DFT results

cubic Cu (copper) (Fm-3m, no. 225), interstitial nitrogen atom paired with a substitutional phosphorus atom on the copper site, 108-site supercell, 3.34 Å apart, sharing 3 host neighbours, N beside 6 Cu by RPBE on rescaled r²SCAN geometries (remark: not checked against measurements; may not be converged with the k-mesh) -> E_bind (> 0 attractive, < 0 repulsive) -0.008 eV